| compound | case | method | remark | E_t − E_V (+2/+1, m-HfO2) [eV] | E_t − E_V (+1/0, m-HfO2) [eV] |
|---|---|---|---|---|---|
| an O vacancy near the interface of monoclinic HfO2(001) on amorphous SiO2 | 0.5 Å into the monoclinic HfO2 from interface 2 | r2SCAN | one site in one model; includes a wider rearrangement of the stack; the same calculation in HSE06 missed its lab check | 2.50 | 2.58 |